First-principles data

formula	symmetry	method	G [GPa]	tensile modulus [GPa]
TaFeRuIn	F-43m, cubic	r²SCAN	74	194
GeSi$_{2}$O$_{6}$	C2, monoclinic	r²SCAN	38	88
Sn3Ge	P-4m2	r²SCAN	29	73
Ni$_{9}$In$_{7}$Se$_{4}$	R-3m, rhombohedral	r2SCAN+rVV10	43	113
CaAl$_{2}$SiS$_{6}$	Cccm, orthorhombic	r²SCAN	19	48
pyrochlore La$_{2}$Hf$_{2}$O$_{7}$	-	r²SCAN	95	241
Sc$_{2}$ReTc$_{3}$	P6$_{3}$/mmc, hexagonal	r²SCAN	42	119
LaSiO	R-3m, rhombohedral	r²SCAN	55	139
AlSb$_{3}$	P3m1, trigonal	r2SCAN+rVV10	26	66
Zn$_{4}$Sb$_{2}$Te$_{3}$	P2$_{1}$2$_{1}$2, orthorhombic	r2SCAN+rVV10	23	60
hexagonal Ni$_{3}$Sn	-	r²SCAN	75	199
TlMo$_{3}$Te$_{3}$	P6$_{3}$/m, hexagonal	r2SCAN+rVV10	25	63
CdZn$_{3}$Sb$_{8}$O$_{16}$	P222, orthorhombic	r²SCAN	19	47
ThSn$_{4}$	P4/mmm, tetragonal	r²SCAN	23	62
SrCaCo$_{2}$N$_{2}$	Pmmm, orthorhombic	r²SCAN	56	140
Ni$_{10}$Si$_{3}$O$_{16}$	R-3m, rhombohedral	r²SCAN	104	267
Rb$_{12}$WO$_{6}$	R-3, rhombohedral	r²SCAN	2	5
LaOsGe$_{3}$	I4mm, tetragonal	r2SCAN+rVV10	57	146
Cs$_{4}$Cu$_{6}$O$_{5}$	P31m, trigonal	r2SCAN+U	8	21
CuNiF6	P-1	r2SCAN+U	34	85
Ba$_{10}$HgPtV$_{6}$O$_{24}$	P-3, trigonal	r2SCAN+U	27	70
NiCoMn$_{2}$O$_{6}$	R3, rhombohedral	r2SCAN+U	97	251
La$_{4}$In$_{3}$	I4/mmm, tetragonal	r²SCAN	19	49
Os$_{3}$O$_{8}$	Cmmm, orthorhombic	r2SCAN+rVV10	102	269
ZnMnO3	R-3	r2SCAN+U	63	171
MgZnGe$_{2}$As$_{4}$	P222$_{1}$, orthorhombic	r²SCAN	35	89
Ag$_{5}$In$_{12}$Sn	I422, tetragonal	r²SCAN	16	43
Zn$_{3}$Al	R-3m, rhombohedral	r²SCAN	18	52
Ir$_{2}$Si	Fm-3m, cubic	r²SCAN	72	199
CaCdSiS$_{4}$	Ama2, orthorhombic	r2SCAN+rVV10	25	63
Na3Re4O12	Im-3	r²SCAN	109	268
SrSnS$_{2}$	Pm, monoclinic	r2SCAN+rVV10	23	58